Calculated properties

compound; space group; theory; remark; energy of mixing from Ta2MoCN2 and Ta2MoSiN2 in the Amm2 structure [meV/atom]
orthorhombic Ta4Mo2SiCN4; Imm2, No. 44; revTPSS; doubtful: it includes the strain energy of another functional's geometry; 161.3